O dangling bond (backed by one Si) with added H near the interface of amorphous SiO2 on monolayer MoS2, a-SiO₂ side of interface 1, d = 1.1 Å | HISS (remark: one site in one model; shallow levels aren't counted; a lower structure may be missing) | charge state stable throughout the bandgap of single-layer MoS₂ 0.00 e
interstitial H near the interface of amorphous Al2O3 on monolayer MoS2, 1.0 Å into the amorphous Al2O3 from interface 1, bonded to 1 O at charge +1, bonded to 1 S at charge -1 | r²SCAN+rVV10 (remark: one site in one model; shallow levels aren't counted) | charge state stable throughout the bandgap of single-layer MoS₂ 1 e
dangling bond on oxygen bridging two hafnium atoms, with hydrogen introduced, near the interface of an amorphous HfO₂ film on a single layer of MoS₂, a-HfO₂ side of interface 2, d = 1.4 Å | HSE06+D3(BJ) (remark: one site in one model; shallow levels aren't counted; a lower structure may be missing) | charge state stable throughout the bandgap of single-layer MoS₂ 0.00 e